Computed values

[r2SCAN+rVV10] anatase TiO₂ supercell of 8 formula units with 1 In and 1 Ta substituting for Ti, lowest arrangement found, stress-free, space group P-42m (remark: not checked against measurements; its symmetry isn't settled): maximum atomic displacement of O relative to its ideal position = 0.18 Å
[transition-state theory on optB88-vdW//r2SCAN+rVV10] a-HfO₂ slab with 6.7 surface OH per nm², tetrakis(dimethylamido)hafnium adsorbed on a full inhibitor layer of methanesulfonic acid (bound by MeSO3H + OH* → CH3SO3* + H2O; 4.2 per nm²), 1.19 nm² cell, gas at 10 Pa (remark: not checked against measurements; one patch of a glass that a learned potential made; with estimated vibrations): log10(θ) at adsorption-desorption equilibrium for the intact molecule, 250 °C, reactions ignored = -12.3
[r2SCAN] Ga₂O₃ in the amorphous phase, O vacancy holding one H (charge 0; as H on metal; the missing O was bonded to 3 Ga; nearest metals Ga at 1.8 Å, Ga at 1.8 Å, Ga at 1.9 Å, Ga at 3.1 Å and Ga at 3.7 Å) (remark: not checked against measurements; a learned potential made the glass; this form is never the stable one in HSE06): RMS field spread σ_B of the whole In, Ga and H EPR hyperfine pattern about its center of gravity = 99.7 mT, standard deviation of the complete electron paramagnetic resonance line shape from hyperfine coupling to all indium, gallium and hydrogen nuclei but the single largest contributor = 10.7 mT, fractional spin participation ratio in a supercell of approximately 180 atoms = 0.029
[rev-vdW-DF2] SiH₃OH adsorbed on the W (110) facet (remark: this method missed its lab check; some starts fell apart, so it may be short-lived): ΔE_ads (negative for stable adsorption) = -2.83 eV, reaction energy to form it from the gases H₂O, SiH₄ and H₂ = -3.47 eV
[r2SCAN+rVV10//rev-vdW-DF2] AlF adsorbate layer on the Al-terminated (110) surface of γ-TiAl, 1.37 nm² cell (remark: not checked against measurements; at best metastable in rev-vdW-DF2; the slab's lower magnetic state isn't used): mean adsorption energy per adsorbate at 11.7 per nm² (negative values mean binding) = -2.42 eV
[r2SCAN] amorphous In-Ga-Zn-O (In:Ga:Zn = 10:1:1), In atom (bonded to 5 O; 2.92 Å from the defect) at an O vacancy (charge +2; the missing O was bonded to 3 In; nearest metals In at 2.1 Å, In at 2.3 Å, In at 2.5 Å, In at 2.9 Å and In at 3.4 Å) (remark: not checked against measurements; a learned potential made the glass; without the cell's charged background, about 0.2 eV higher per unit of positive charge; with the core hole its sign may differ): ΔE_B(In 1s, initial state) with respect to the pristine-film In average = -0.12 eV, initial-state In 1s core-level binding energy shift relative to the same atom in the defect-free structure = -0.23 eV
[rev-vdW-DF2] CH₂ on a (2×2)-O overlayer at fcc hollows on Ir(111), θ_O = 1/4 ML, coverage 0.98 per nm², intact (remark: partly dissociated, with a bond stretched by over 18%; at best metastable, as a reacted form is lower in r2SCAN+rVV10): length of the shortest adsorbate-to-surface C-Ir bond = 2.03 Å
[PBE0-D3(BJ)//ωB97X-D3(BJ)] electron-attachment-induced cleavage of vapor-phase SeCl₄ into neutral SeCl₃ and the atomic chlorine anion (remark: not checked against measurements): 0 K thermochemical limit for the reaction = -1.65 eV
[r2SCAN on HSE06 geometries] α-quartz SiO2 in P3221, N on O's site next to interstitial F, charge -1, spin 1/2, about C1 symmetry, nucleus: O with 2 Si at 1.61 to 1.62 Å, 2.8 Å from the atom with the most spin (remark: in a test radical the isotropic part was over 25% off the all-electron value): isotropic ¹⁷O hyperfine constant A_iso = -4.10 MHz, A_dip(¹⁷O) (A∥ = A_iso + 2A_dip) = -3.59 MHz
[r2SCAN+rVV10] one Ga atom on free-standing monolayer 1H-MoS2 with a 21.8° tilt boundary of pentagons and heptagons, with S-S bonds, where it lands, in a periodic sheet of 120 atoms (remark: the cell has a second, opposite boundary; the spin state depends on the k-mesh): HOMO energy relative to the vacuum level on the atom's side = -5.32 eV, LUMO energy referenced to vacuum at the atom-bearing face = -5.26 eV
[HSE06 ΔSCF] amorphous SiO₂ with an orthorhombic HfO₂(100) overlayer, O atom (bonded to 1 Si at 1.61 Å and 1 Hf at 2.14 Å with an angle of 125°; 0.7 Å into the amorphous SiO2 from the interface) in a stack (remark: atoms' shifts narrowly missed their lab check; one small model of the interface; includes this model's interface dipole): O 1s core-level shift relative to the mean binding energy inside orthorhombic HfO₂ = -0.36 eV
[r2SCAN] B-tantala, tungsten-for-tantalum substitution (WTa) (remark: the spin is unsure): number of singly occupied orbitals in the +1 charge state = 0.0, number of singly occupied orbitals in the 0 charge state = 1, number of singly occupied orbitals in the -1 charge state = 2, number of singly occupied orbitals in the -2 charge state = 3, number of singly occupied orbitals in the -3 charge state = 2, m_loc(W), q = 0, PAW-sphere projection = 0.72 Bohr magnetons
[r2SCAN] zinc-blende SiGe in F-43m, Hf migration by the interstitial mechanism, an ordered alloy, path: the lowest for long-range travel, charge 0 (remark: a change of spin could lower the barrier; not checked against measurements): migration barrier at a hydrostatic volumetric strain of -1.5% = 1.978 eV, migration barrier at a hydrostatic volumetric strain of +1.5% = 1.774 eV, lowest migration barrier over all orientations under -2% biaxial strain in the (001) plane = 1.972 eV, lowest migration barrier over all orientations under +2% biaxial strain in the (001) plane = 1.666 eV, migration energy at -1% strain under uniaxial stress along [110], most favorable orientation = 1.865 eV, migration energy at +1% strain under uniaxial stress along [110], most favorable orientation = 1.777 eV
[r2SCAN] aluminum nitride (AlN) in P6₃mc, hexagonal, Tl_Al at the (112̄0) prismatic stacking fault, with a shift of 1/2[1-101], charge 0 (remark: not checked against measurements): ΔE_seg (site adjacent to the fault plane, nearest position, negative = segregation favored) = -0.474 eV
[RPBE on rescaled r2SCAN geometries] copper (Cu) in Fm3̄m, cubic, substitutional Al-Ti pair (both on Cu sites), 108-site supercell, 3.55 Å apart, on lattice sites 3.57 Å apart, sharing 4 host neighbours (remark: the same calculation in r2SCAN missed its lab check on indium's pairs in Cu and Ag): pair binding energy (positive when binding is favorable) = 0.046 eV
[r2SCAN + harmonic transition-state theory] V_O defect in the interface region of a-ZrO₂ on a-SiO₂, 5.6 Å into the amorphous ZrO2 from interface 1, total charge +1, reaction: H in the O vacancy → the vacancy + H on a nearby anion (remark: one path at one site in one model; only H's modes are counted; no tunnelling; not checked against measurements): forward H/D kinetic isotope effect at 125 °C = 1.7, forward H/D kinetic isotope effect at 400 °C = 1.5